Computed values

With DD-r2SCAN, we obtain for interstitial O in HfZrO4 in Pc (net spin 0 μB at charge +2 and 1 μB at charge +1, in a metastable form at charge +1) (remark: one charge is never the lowest (negative U); the carrier changes its orbital on the way; from an extrapolated curve; such barriers missed their lab check, and real ones can be far lower) a nonradiative electron capture barrier in the Marcus approximation, charge state +2 before capture of 0.13 eV.

Calculations on chlorine-doped Ga2O3 in the α (R-3c) phase (Cl on 2.08% of O sites, 1.3×10²¹ Cl atoms per cm³) (neutral dopants on a regular lattice, r2SCAN cell of the dopant-free crystal, SOC off) with TASK on r2SCAN geometries (remark: the same calculation in HSE06 missed its lab check) yield a calculated doping-induced band gap change between the host-like band edges of 0.003 eV.

Calculations on the point defect Mg_i in argutite (GeO2) (+2 charge state, 1 × 10²⁰ defects per cm³, excluding scattering by free carriers, isotropic average) with r2SCAN + T-matrix and Boltzmann transport (remark: this method missed its lab check on dopants that give free carriers; the defect's scattering is probably a little low) yield a κL (300 K, boundary MFP 20 nm) of 11.5 W/(m K), a κL (300 K, boundary MFP 100 nm) of 18.1 W/(m K) and a κL (300 K, boundary MFP 1000 nm) of 26.3 W/(m K).

Calculations on an O atom (bonded to 3 In and 1 Zn; 2.70 Å from the defect) at an O vacancy holding one H (charge -1; as H on metal; the missing O was bonded to 2 Ga and 1 Zn; nearest metals Ga at 1.5 Å, Ga at 1.5 Å, Zn at 2.0 Å, Zn at 3.8 Å and In at 3.8 Å) in InGaZnO4 in the amorphous phase with r2SCAN meta-GGA (remark: not checked against measurements; a learned potential made the glass; metals trap two of the electrons, and in HSE06 such forms are almost never as stable as charge +1; without the cell's charged background, about 0.2 eV higher per unit of positive charge; with the core hole its sign may differ) yield an initial-state O 1s core-level binding energy shift relative to the O average in the defect-free film of -0.07 eV and an O 1s binding energy shift without final-state effects, relative to the same atom in the absence of the defect of -0.36 eV.

With ωB97M-V/SMD//B3LYP-D4, we obtain for the fourth transition state in the aqueous cleavage of the Si-O bond of SiF3-OB(OH)2 (a cluster model of borosilicate glass) by acid hydrolysis with H3O⁺ (3 further explicit waters, etchant at 1 mol/L, associative path; at this point: Si-O breaks) a Wiberg bond order between the central Si and the leaving O of 0.15, an IAO-derived charge of the silicon center of 2.11 e and an IAO charge on the leaving O of -0.72 e.

With HSE06 ΔSCF on r2SCAN geometries, we obtain for the (As_Ga–Sn_Ga) defect complex in cubic AsGa (charge +1, atom: As with 3 As at 2.46 Å and 3 Ga at 3.09 Å, part of the defect) (remark: such values missed their lab check; one k-point can split like atoms by about 0.3 eV) an As 3d core-level shift relative to the perfect crystal of 1.12 eV.

Calculations on the point defect C_O in hexagonal La2O3 (net magnetization 2 μB (q = +2), 1 μB (q = +1)) with r2SCAN meta-GGA (remark: one charge is never the lowest (negative U); such energies were too low in their lab check) yield a vertical emission energy for radiative capture of an electron by the defect in charge state +2 of 0.99 eV and a vertical defect-to-conduction-band transition energy, initial charge +1 of 2.91 eV.

Calculations on Ti diffusion along the coincidence-site-lattice interface between Mo(110) and Ta-terminated WC-structured TaN(0001) (surface cell ratio 15:14, misorientation 0.4°, ε1 = 1.4% and ε2 = -0.7% in TaN) with GGA-PBEsol (remark: the same calculation in r2SCAN missed its lab check; an idealized interface) yield an Em of the substitutional Ti–Mo vacancy pair along [-111] of 1.82 eV and an Em of the substitutional Ti–Mo vacancy pair along [1-12] of 1.47 eV.

Calculations on the (W_Hf–O_i) defect complex in m-HfO2 (charge -1, spin 1/2, about C1 symmetry, nucleus: O with 1 W at 2.01 Å, 2 Hf at 2.14 to 2.22 Å and 1 O at 2.26 Å, part of the defect, 2.01 Å from the atom with the most spin) with HSE06 hybrid DFT yield a ¹⁷O A-tensor eigenvalue of smallest magnitude of 0.67 MHz, a principal component of A(¹⁷O) with the second-largest magnitude of 5.85 MHz, a ¹⁷O A-tensor eigenvalue of largest magnitude of -17.0 MHz and a core correction A1c to the ¹⁷O Fermi-contact hyperfine coupling of 2.54 MHz.

Calculations on an O atom (bonded to 3 In; 2.77 Å from the defect) at interstitial H (charge +1; as a hydroxyl; nearest metals In at 2.3 Å, In at 2.6 Å, In at 2.7 Å, In at 2.9 Å and In at 3.3 Å) in amorphous InGaZnO_x (In/Ga/Zn molar ratio 3/1/1) with HSE06 on r2SCAN geometries (remark: such values missed their lab check; a learned potential made the glass; includes a lasting rearrangement of the glass) yield a ¹⁷O quadrupole coupling constant (C_Q) of 5.86 MHz.

Calculations on Ga_As near the HfO2/GaAs(110) interface (at 7.3 Å into GaAs off interface 1, the GaAs (110) upper face bordering HfO2, with bonds to 4 Ga) with HSE06 hybrid DFT (remark: one site in one model; this method missed its lab check) yield an isotropic Ga-69 hyperfine coupling constant of the atom with the largest spin density, charge state -1 of -36.8 MHz.

Calculations on the transition state of the gas-phase ligand exchange Rh(EtCp)(chd) + AlH3 → RhH(chd) + AlH2(EtCp) (singlet path, step 1 of 2; chd: 1,3-cyclohexadiene) with ωB97X-D3(BJ) yield a magnitude of the imaginary vibrational frequency of 257 cm-1, a length of the additional Rh-Al bond between the two reactants of 3.02 Å, a Rh–Al Mayer BO (additional inter-reactant bond) of 0.15 and a Hirshfeld partial charge summed over the first reactant's atoms of 0.30 e.

With rev-vdW-DF2, we obtain for the band of the Si-O stretch of O bonded to Si and Zn (one mode per cell) at the reacting site after the step Zn-O-H* + HfCl4 → Zn-O-HfCl3* + HCl (earlier: ZnMe2 binds at O-H and loses Me as CH4, then H2O replaces the grafted group's Me with OH, releasing CH4) on α-cristobalite SiO2(101) surface with 4.9 single silanol groups per nm² (1.6 nm² supercell) (remark: such values missed their lab check in r2SCAN+rVV10; the product may have lower forms) a ν̃_harm of 1037 cm-1.

With r2SCAN meta-GGA, we obtain for a Ga atom (bonded to 4 O; 3.48 Å from the defect) at interstitial H (charge -1; as H on metal; nearest metals Zn at 1.6 Å, Ga at 1.7 Å, Ga at 3.5 Å, In at 3.5 Å and In at 3.6 Å) in amorphous InGaZnO_x (In/Ga/Zn molar ratio 1/1/2) (remark: such values missed their lab check; a learned potential made the glass; usually not the lowest form at this charge) a ⁷¹Ga quadrupolar coupling constant C_Q of 19.9 MHz and a η (EFG) of 0.21.

With RPBE, we obtain for an individual tungsten adatom on a two-monolayer pseudomorphic niobium film on Mo(110) (remark: not checked against measurements; the added element's arrangement is assumed) an adatom migration barrier for hopping in the most favorable direction of 0.379 eV.

Calculations on the (C_N–Y_Al) defect complex in wurtzite AlN (charge 0, spin 1/2, about C3v symmetry, nucleus: Al with 4 N at 1.90 to 1.92 Å, 2.73 Å from the atom with the most spin) with HSE06 hybrid DFT (remark: the isotropic part lacks core polarization) yield a principal ²⁷Al hyperfine coupling of smallest magnitude of -3.93 MHz, an intermediate-magnitude principal component of A(²⁷Al) of -5.55 MHz and a ²⁷Al principal hyperfine constant Aii (largest in magnitude) of -5.55 MHz.

With harmonic transition-state theory on RPBE//rev-vdW-DF2, we obtain for the reaction Ir(Cp)* → Ir(cyclo[CCHCHCHCH])* + H* on Ir(111) (remark: an adsorbate's ring lies on the surface, and has nearly left its metal) a common logarithm of the rate constant of the back reaction in s⁻¹ per site, at 300 °C and unit coverages of 10.4.

Calculations on SiCl4 on Si-terminated NiSi2(111) with 15.6 Ni atoms per nm² preadsorbed (1.15 nm² surface supercell) with optB88-vdW//rev-vdW-DF2 (remark: the same calculation in rev-vdW-DF2 missed its lab check on clean surfaces; it binds differently on the clean surface) yield an adsorption energy relative to that on the clean surface (positive = destabilized) of -0.37 eV.

Calculations on N_O near the Al2O3/GaN(0001) interface (1.1 Å from the N-face GaN (000-1) interface (interface 2) into the amorphous Al2O3, bonded to 3 Al) with r2SCAN meta-GGA (remark: one site in one model; one charge is only metastable; the same calculation in HSE06 missed its lab check) yield a (+1/0) charge transition level above the VBM of GaN of -0.13 eV.

Calculations on gaseous NiO (name: nickel monoxide) with binary-encounter-Bethe (BEB) theory on Hartree-Fock orbitals with an ωB97M-V threshold (remark: not checked against measurements; its ionization threshold is unsure) yield a total electron impact ionisation cross-section at 70 eV of 5.37 Å², a total electron impact ionisation cross-section at 100 eV of 5.41 Å², a total electron impact ionisation cross-section at 200 eV of 4.71 Å², a total electron impact ionisation cross-section at 500 eV of 3.10 Å² and a total electron impact ionisation cross-section at 1000 eV of 2.00 Å².

With r2SCAN+rVV10, we obtain for tetragonal (P42/nmc) ZrO2 co-doped with 6.25 at.% Ca and 6.25 at.% Mo (cation basis) (0 GPa, Zr28Ca2Mo2O64 quasirandom supercell, single configuration) (remark: this method missed its lab check) an energy referenced to the polar Pca21 structure of -20.7 meV per formula unit.

With r2SCAN meta-GGA, we obtain for In diffusion along the (11-21)[1-100] symmetric tilt grain boundary in hcp Ru (remark: this method missed its lab check) an activation energy for diffusion along [1-100] (including any defect formation energy) of 3.19 eV, an activation energy for diffusion along [11-2-6] (including any defect formation energy) of 3.21 eV, an activation energy difference relative to bulk diffusion, along the easiest direction of -1.58 eV and a Qgb,min − Q_bulk + E_seg of -2.12 eV.

Calculations on the gas-phase reaction SiHCl(CH3)2 + HCl → SiHCl2CH3 + CH4 with ωB97X-D3(BJ) yield a ΔS_rxn at 298 K and 1 bar of -5.9 J/(mol K) and a zero-point energy difference (products minus reactants) of 7.8 kJ/mol.

Calculations on Cl_ad on RuAl(110) (mixed Al/Ru termination) (Cl areal density 1.3 nm⁻², minimum-energy site) with r2SCAN+rVV10 on rescaled rev-vdW-DF2 geometries (remark: the same calculation in rev-vdW-DF2 missed its lab check on pure metals; the slab may have a lower magnetic state) yield a chemisorption energy of Cl relative to HCl(g) − ½ H2(g), negative if exothermic of -1.54 eV.

Calculations on the etch step HBr(g) → Br (on 1 Zr) + H (on 1 O) (HBr splitting its H-Br bond, starting over Zr and O) on hydroxylated (001) surface of monoclinic ZrO2, with bridging OH at 7.5 nm⁻² (1.07 nm² supercell) with r2SCAN+rVV10 (remark: charges from the smooth valence density) yield a net charge of the gas-derived atoms from Bader analysis of the adsorbed product state of -0.03 e.

Calculations on Ti at the Σ11 (332)[1-10] symmetric tilt grain boundary in fcc Al (substituting on the most open Al site, one solute atom per 1.12 nm²) with r2SCAN meta-GGA (remark: this method missed its lab check; may depend on the cell's size) yield a segregation energy ΔE_seg from a bulk Al substitutional site (negative if bound) of 0.14 eV.

Calculations on Ge on Ga's site next to a vacancy of N in wurtzite GaN in P63mc (net spin 1 μB at charge +1 and 0 μB at charge 0) with r2SCAN meta-GGA (remark: such values missed their lab check) yield a reorganization energy in charge state +1, from the optimized geometry of charge state 0 of 0.56 eV, a mean number of phonons emitted (Huang–Rhys factor) on relaxing in charge state +1 from the charge 0 geometry of 16, an effective vibrational energy ħΩ of the charge +1 state along the +1/0 configuration coordinate of 28 meV, a reorganization energy in charge state 0, from the optimized geometry of charge state +1 of 0.56 eV, a mean number of phonons emitted (Huang–Rhys factor) on relaxing in charge state 0 from the charge +1 geometry of 16 and an effective vibrational energy ħΩ of the charge 0 state along the +1/0 configuration coordinate of 29 meV.

With HSE06 on r2SCAN+rVV10 geometries, we obtain for monoclinic (P21/c) ZrO2 with Y on 3.12% of cation sites and H on 1.56% of anion sites (0 GPa, Zr31YO63H quasirandom supercell, single configuration) (remark: not checked against measurements) an energy referenced to the polar Pca21 structure of -60.1 meV per formula unit.

With HSE06 hybrid DFT, we obtain for the point defect Mo_Ba in rhombohedral BaO3Ti (remark: this charge state isn't settled) a r_min(Mo–O), charge state q = +1 of 1.96 Å, a Δr(Mo) from the lattice site, q = +1 of 0.94 Å, a r_min(Mo–O), charge state q = -2 of 1.96 Å and a Δr(Mo) from the lattice site, q = -2 of 1.17 Å.

Calculations on a gain peak (mostly the rock of CH3 bonded to N; the lower in wavenumber of 2 such) in the infrared difference spectrum (after less before, reacting groups only, field normal to the surface, 20 cm-1 line width) of the step Si-H* + Hf(NEtMe)4 → Si-NEtMe* + HfH(NEtMe)3 on H–Si(100)(2×1) with one Si–H bond per dimer atom (1.2 nm² supercell) with r2SCAN+rVV10 (remark: not checked against measurements; the product may have lower forms) yield an IR intensity gain per cell, expressed as a single line of equal peak height of 1.9 km/mol.

Calculations on Ru interface diffusion at the Cu(111) ∥ β-Si3N4(0001) CSL interface (surface cell ratio 9:1, misorientation 0°, ε1 = -0.3% and ε2 = -0.3% in Si3N4) with GGA-PBEsol (remark: the same calculation in r2SCAN missed its lab check; an idealized interface; may depend on the cell's width) yield a Ru interstitial/interstitialcy migration energy, [-101] direction of 2.35 eV and a Ru interstitial/interstitialcy migration energy, [1-21] direction of 2.35 eV.

With r2SCAN meta-GGA, we obtain for an O atom (bonded to 3 In; to 3 In and 1 Zn without the defect; 2.41 Å from the defect) at an O vacancy with one H 3.6 Å away (charge -1; as H on metal; the missing O was bonded to 1 In, 2 Ga and 1 Zn; the metals nearest to the vacant site are Ga at 1.3 Å, In at 1.7 Å, Zn at 2.7 Å, Ga at 3.1 Å and Zn at 3.3 Å) in amorphous In-Ga-Zn oxide (In:Ga:Zn = 2:1:3) (remark: not checked against measurements; a learned potential made the glass; metals trap two of the electrons, and in HSE06 such forms are almost never as stable as charge +1; without the cell's charged background, about 0.2 eV higher per unit of positive charge; with the core hole its sign may differ) an initial-state O 1s core-level binding energy shift relative to the O average in the defect-free film of -0.35 eV and an O 1s binding energy shift without final-state effects, relative to the same atom in the absence of the defect of -0.54 eV.